r²SCAN predicts that SrGa2 (space group #191) (+3% strain applied along the [1-100] axis) (remark: doubtful) has an E_strained − E_unstrained of 8.083 meV/atom.

r²SCAN predicts that Ca2MoO5 (space group #5) ((001) plane strained biaxially by -0.75%) has an E_strained − E_unstrained of 0.815 meV/atom and a mean in-plane normal stress in the tension-positive convention of -0.917 GPa.

PET-OMAD-S (machine-learned potential) gives Pt3O8 (space group #148) (+2% equibiaxial strain in (0001), other strain components zero) an E_strained − E_unstrained of 7.876 meV/atom and a mean in-plane normal stress in the tension-positive convention of 5.529 GPa.

PET-OMat-S (machine-learned potential) predicts that MgCuZn2Se4 (space group #121) (-1% strain applied along the [100] axis) has an E_strained − E_unstrained of 0.176 meV/atom and a uniaxial tensile stress (negative in compression) of -0.254 GPa.